DFT results

- HfLi2Au2Hg (Cm, No. 8): HISS (remark: doubtful: the cell and its end members may not have kept one structure) energy of mixing from HfAu4Hg and HfLi4Hg in the C2/m structure -213.6 meV/atom